Simulation summary

Formula, Symmetry, Case, Method, Remark, Overall reaction energy per atom removed [eV]
β-ZrF4(100) decorated with a single ZrF4 unit, -, "reaction Zr* + 4 F* + 2 CH3OH(g) → ZrF2(OCH3)2(g) + 2 HF(g) at the added Zr atom (originally bonded to 6 F), 1.54 nm² cell", HSE06-D3(BJ)//r2SCAN+rVV10, r2SCAN+rVV10 missed its lab check on which materials etch, 2.36
adsorbate-free m-ZrO2(-111), -, "reaction Zr* + 4 CH3COOH(g) → Zr vacancy holding 4 H + Zr(CH3COO)4(g) at a top Zr atom (originally bonded to 6 O), 1.33 nm² cell", rev-vdW-DF2//r2SCAN+rVV10, r2SCAN+rVV10 missed its lab check on which materials etch, -1.77
MnCl2 bulk, R-3m, etch reaction MnCl2(s) + H2O(g) → MnCl(OH)(g) + HCl(g), ωB97M-V//r2SCAN+rVV10, only r2SCAN+rVV10 has a lab check's verdict, 3.37
SnF4(001), -, "reaction Sn* + 4 F* + 2 CH3COOH(g) → Sn vacancy + SnF2(CH3COO)2(g) + 2 HF(g) at a top Sn atom (originally bonded to 6 F), 1.65 nm² cell", ωB97M-V//r2SCAN+rVV10, r2SCAN+rVV10 missed its lab check on which materials etch, 3.62
PdCl2 bulk, Pnnm, etch reaction PdCl2(s) + 2 HI(g) → PdI2(g) + 2 HCl(g), HSE06-D3(BJ)//r2SCAN+rVV10, only r2SCAN+rVV10 has a lab check's verdict; another spin state is close in energy, 1.62
α-AlF3(01-12) with one extra AlF3 formula unit, -, "reaction Al* + 3 F* + 2 iPrOH(g) → AlF(OiPr)2(g) + 2 HF(g) at the added Al atom (originally bonded to 5 F), 1.92 nm² cell", r2SCAN+rVV10, this method missed its lab check on which materials etch, 4.47
FeCl2 bulk, C2/m, etch reaction FeCl2(s) + 2 HI(g) → FeI2(g) + 2 HCl(g), HSE06-D3(BJ)//r2SCAN+rVV10, only r2SCAN+rVV10 has a lab check's verdict, 1.97
ScF3 bulk, Pm-3m, etch reaction ScF3(s) + iPrOH(g) → ScF2(OiPr)(g) + HF(g), ωB97M-V//r2SCAN+rVV10, only r2SCAN+rVV10 has a lab check's verdict, 4.26
MgCl2 bulk, R-3m, etch reaction MgCl2(s) + 2 CH3COOH(g) → Mg(CH3COO)2(g) + 2 HCl(g), r2SCAN+rVV10, -, 2.19
Ga2O3 bulk, C2/m, etch reaction 1/2 Ga2O3(s) + 3 CH3SH(g) → Ga(SCH3)3(g) + 1.5 H2O(g), ωB97M-V//r2SCAN+rVV10, only r2SCAN+rVV10 has a lab check's verdict, 0.80
fivefold site on the (01-12) surface of CrF3, -, "reaction Cr* + 3 F* + 2 HCl(g) → Cr vacancy + CrFCl2(g) + 2 HF(g) at a top Cr atom (originally bonded to 5 F), 1.27 nm² cell", HSE06-D3(BJ)//r2SCAN+rVV10, r2SCAN+rVV10 missed its lab check on which materials etch; includes a rearrangement of the surface, 5.52
(111) surface of BaF2, -, "reaction Ba* + 2 F* + H(Me2amd)(g) → Ba vacancy + BaF(Me2amd)(g) + HF(g) (Me2amd = N,N'-dimethylacetamidinate) at a top Ba atom (originally bonded to 7 F), 1.48 nm² cell", HSE06-D3(BJ)//r2SCAN+rVV10, r2SCAN+rVV10 missed its lab check on which materials etch, 6.44
(111) surface of SrF2, -, "reaction Sr* + 2 F* + 2 C2H6(g) → Sr vacancy + Sr(C2H5)2(g) + 2 HF(g) at a top Sr atom (originally bonded to 7 F), 1.29 nm² cell", RPBE//r2SCAN+rVV10, r2SCAN+rVV10 missed its lab check on which materials etch, 10.81
(110) surface of CuBr, -, "reaction Cu* + Br* + TMEDA(g) → Cu vacancy + CuBr(TMEDA)(g) (TMEDA = tetramethylethylenediamine) at a top Cu atom (originally bonded to 3 Br), 1.78 nm² cell", r2SCAN+rVV10, "not checked against measurements; the whole slab distorted, so it may not be the real surface", 0.56
amorphous ZrF4, -, "reaction Zr* + 4 F* + 2 Zn(C2H5)2(g) → Zr vacancy + ZrF2(C2H5)2(g) + 2 ZnF(C2H5)(g) at a top Zr atom (originally bonded to 6 F), 1.39 nm² cell", rev-vdW-DF2//r2SCAN+rVV10, r2SCAN+rVV10 missed its lab check on which materials etch; one site of one small amorphous model, 4.76
ZnF2(101), -, "reaction Zn* + 2 F* + SiCl4(g) → Zn vacancy + ZnFCl(g) + SiFCl3(g) at a top Zn atom (originally bonded to 5 F), 1.32 nm² cell", rev-vdW-DF2//r2SCAN+rVV10, r2SCAN+rVV10 missed its lab check on which materials etch, 1.90
β-PbF2(111) slab, -, "reaction Pb* + 2 F* + 2 Ga(NMe2)3(g) → Pb vacancy + Pb(NMe2)2(g) + 2 GaF(NMe2)2(g) at a top Pb atom (originally bonded to 7 F), 1.35 nm² cell", RPBE//r2SCAN+rVV10, r2SCAN+rVV10 missed its lab check on which materials etch; may include a rearrangement of the surface; the vacancy's form may be peculiar to r2SCAN+rVV10, 3.09
(110) surface of MgF2, -, "reaction Mg* + 2 F* + 2 H2O(g) → Mg vacancy + Mg(OH)2(g) + 2 HF(g) at a top Mg atom (originally bonded to 5 F), 1.58 nm² cell", HSE06-D3(BJ)//r2SCAN+rVV10, r2SCAN+rVV10 missed its lab check on which materials etch, 7.28
CuO bulk, P21/c, "etch reaction CuO(s) + 2 H(Me2amd)(g) → Cu(Me2amd)2(g) + H2O(g) (Me2amd = N,N'-dimethylacetamidinate)", r2SCAN+rVV10, r2SCAN+rVV10 distorts this crystal's cell, 1.25
bulk GaF3, R-3c, etch reaction GaF3(s) + en(g) → GaF3(en)(g) (en = ethylenediamine), ωB97M-V//r2SCAN+rVV10, only r2SCAN+rVV10 has a lab check's verdict, 0.69
(110) surface of CuCl, -, "reaction Cu* + Cl* + 2 CNCH3(g) → Cu vacancy + CuCl(CNCH3)2(g) at a top Cu atom (originally bonded to 3 Cl), 1.60 nm² cell", r2SCAN+rVV10, "not checked against measurements; the whole slab distorted, so it may not be the real surface", -0.44
fluorinated rutile SnO2(110) surface with F coverage of 9.3 nm⁻², -, "reaction Sn* + 4 F* + CH3SH(g) → Sn vacancy + SnF3(SCH3)(g) + HF(g) at a top Sn atom (originally bonded to 5 O and 1 F), 1.29 nm² cell", HSE06-D3(BJ)//r2SCAN+rVV10, r2SCAN+rVV10 missed its lab check on which materials etch; sensitive to the slab's thickness, 5.28
YF3(010) with one added YF3 unit, -, "reaction Y* + 3 F* + Hhfac(g) → YF2(hfac)(g) + HF(g) at the added Y atom (originally bonded to 6 F), 1.66 nm² cell", RPBE//r2SCAN+rVV10, r2SCAN+rVV10 missed its lab check on which materials etch, 1.32
bare bixbyite Y2O3(111), -, "reaction Y* + 3 HCl(g) + 2 CH3CN(g) → Y vacancy holding 3 H + YCl3(CH3CN)2(g) at a top Y atom (originally bonded to 5 O), 1.94 nm² cell", RPBE//r2SCAN+rVV10, not checked against measurements, -2.37
bulk NiF2, P42/mnm, etch reaction NiF2(s) + 2 NH3(g) → NiF2(NH3)2(g), rev-vdW-DF2//r2SCAN+rVV10, only r2SCAN+rVV10 has a lab check's verdict; a structure isn't fully relaxed; another spin state is close in energy, -0.12
(0001) surface of LaF3, -, "reaction La* + 3 F* + 3 Htfac(g) → La vacancy + La(tfac)3(g) + 3 HF(g) (tfac = trifluoroacetylacetonate) at a top La atom (originally bonded to 9 F), 1.33 nm² cell", rev-vdW-DF2//r2SCAN+rVV10, r2SCAN+rVV10 missed its lab check on which materials etch, 4.68
NiCl2(10-14) with one added NiCl2 unit, -, "reaction Ni* + 2 Cl* + 2 H(Me2amd)(g) → Ni(Me2amd)2(g) + 2 HCl(g) (Me2amd = N,N'-dimethylacetamidinate) at the added Ni atom (originally bonded to 4 Cl), 1.44 nm² cell", RPBE//r2SCAN+rVV10, r2SCAN+rVV10 missed its lab check on which materials etch; its electronic state is in doubt, 0.74
fluorinated α-phase Al2O3(0001) with 15.3 F per square nanometre, -, "reaction Al* + 3 F* + N2H4(g) → Al vacancy + AlF3(N2H4)(g) at a top Al atom (originally bonded to 3 O and 3 F), 1.37 nm² cell", ωB97M-V//r2SCAN+rVV10, not checked against measurements, 2.86